Simulation summary

Q: What does a collision-limit estimate on PBE0-D3(BJ) give for the gas-phase reaction YCp3(PH3) → YCp3 + PH3 (remark: not checked against measurements)?
A: The log10 of an upper bound on the high-pressure rate constant in s⁻¹ (200 °C) is 11.7 and the log10 of an upper bound on the high-pressure rate constant in s⁻¹ (300 °C) is 12.6.

Task: estimate the scalar-relativistic MP2 result for the isolated neutral Mg–Tc diatomic system (lowest-energy electronic solution found, head-on encounter, energy as ECM) (remark: not checked against measurements; less sure, as one determinant describes the pair poorly).
Answer: distance of closest approach (at 100 eV) 0.987 Å and distance of closest approach (at 300 eV) 0.728 Å

Q: What does HISS give for near-interface oxygen vacancy in a-HfO2/a-SiO2 (at a depth of 2.7 Å in amorphous HfO2 from interface 1, 3-fold coordinated by Hf) (remark: one site in one model; not converged with the cell's size; the same calculation in HSE06 missed its lab check)?
A: The transition level above valence band of amorphous HfO2 (+1/0) is 5.06 eV.

Q: What does optB88-vdW//r2SCAN+rVV10 give for the reaction Mo(CO)6 → Mo(CO)5* + CO* at a full inhibitor layer of HCOOH (bound by HCOOH → CHO2* + ½ H2; 7.2 per nm²), less one molecule per cell, on bare (110) face of molybdenum (1.54 nm² periodic slab model) (remark: not checked against measurements; the inhibitors move aside, over an unknown barrier)?
A: The reaction energy (from the separated reactants to the adsorbed products) is -1.20 eV.

Task: estimate the CCSD(T)//ωB97X-D3(BJ) result for the gas-phase dissociative ionization e⁻ + SiCl3(SH) → SiCl3⁺ + SH + 2 e⁻ (remark: not checked against measurements).
Answer: thermochemical threshold energy at 0 K 11.65 eV

Task: estimate the r2SCAN+rVV10 result for the reaction Hf(OtBu)4 → C16H35HfO4* + H* (by C-H scission; Hf(OtBu)4 = tetrakis(tert-butoxo)hafnium) at a full inhibitor layer of acetylacetone (enol) (bound by Hacac → C5H7O2* + ½ H2; 2.5 per nm²), less one molecule per cell, on bare Ru(0001) (1.57 nm² cell).
Answer: Bader charge of the reacting Ru atom at the transition state 0.10 e, Bader charge of the reacting C atom at the transition state -0.18 e and Bader charge of the reacting H atom at the transition state -0.07 e

Task: estimate the HSE06 result for Nb on Ga's site in wurtzite GaN [P63mc].
Answer: emission width at 300 K (hole capture at charge +1) 0.57 eV

Q: What does LAK with a full core hole on r2SCAN geometries give for an O atom (neighbours Ga at 1.93 Å (which has 5 O), In at 2.13 Å (6 O), In at 2.16 Å (6 O), Zn at 2.31 Å (5 O)) in amorphous phase of In-Ga-Zn-O with 3:1:2 cation stoichiometry (quenched structure 1, no defects, broadening of 1 eV, energy axis shifted so the ZnO peak matches experiment) (remark: such values missed their lab check; a learned potential made the glass)?
A: The onset of the O K-edge absorption (where the cross-section reaches 0.25 Mb) is 531.95 eV, the centroid of the O K-edge absorption (over 528 to 548 eV) is 538.06 eV, the peak energy of the O K-edge absorption (1st of 2 peaks) is 534.0 eV and the peak energy of the O K-edge absorption (2nd of 2 peaks) is 538.7 eV.

Task: estimate the ωB97M-V/SMD//B3LYP-D4 result for the third transition state in the aqueous cleavage of the P-O bond of PO(OH)2-OSi(OH)3 (a cluster model of phosphosilicate glass) by water (3 further explicit waters, in pure water, associative path; at this point: P-O breaks and H transfer).
Answer: P-O Wiberg bond order (bond to the leaving group) 0.25, intrinsic atomic orbital charge on the central P 2.25 e and intrinsic atomic orbital charge on the leaving O -1.06 e

Q: What does HSE06 on r2SCAN geometries give for an O atom (bonded to 1 In, 1 Ga and 1 Zn; 3.40 Å from the defect) at an O vacancy (charge +2; the missing O was bonded to 2 In and 1 Ga; nearest metals In at 2.4 Å, Ga at 2.6 Å, Ga at 2.8 Å, In at 3.0 Å and Ga at 3.2 Å) in amorphous phase of In-Ga-Zn-O with 1:2:1 cation stoichiometry (remark: such values missed their lab check; a learned potential made the glass)?
A: The quadrupole coupling C_Q of ¹⁷O is 5.81 MHz.

Task: estimate the r2SCAN+rVV10 result for a shorted parallel-plate capacitor made of (0001)-oriented WZ Al0.67Sc0.33N and (111)-oriented, titanium-terminated TiN electrodes (8 cation planes thick, ordered alloy with zigzag chains of the rarer cation, rock-salt TiN strained to fit the film, abrupt single-domain model, with 1/3 N removed for each outermost cation at its top interface, polarized toward the top interface, planes counted from the interface that the polarization points away from) (remark: not checked against measurements; the electrode is strained by up to 5.6%).
Answer: out-of-plane polar cation-anion offset in cation plane 1 0.61 Å, out-of-plane polar cation-anion offset in cation plane 2 0.50 Å, out-of-plane polar cation-anion offset in cation plane 3 0.50 Å, out-of-plane polar cation-anion offset in cation plane 4 0.51 Å, out-of-plane polar cation-anion offset in cation plane 5 0.51 Å and out-of-plane polar cation-anion offset in cation plane 6 0.50 Å

Task: estimate the DD-PBE0 on HSE06 geometries result for Si-site Mn in 4H-carborundum (4H polytype, charge +1, spin 1, on the hexagonal site of Si, about C3v symmetry, nucleus: Si with 4 C at 1.87 to 1.90 Å, 3.11 Å from the atom with the most spin, mean of 3 alike) (remark: may be spin-contaminated; the isotropic part lacks core polarization).
Answer: isotropic ²⁹Si hyperfine coupling a -8.68 MHz and axial ²⁹Si hyperfine coupling b (A∥ = a + 2b) -1.07 MHz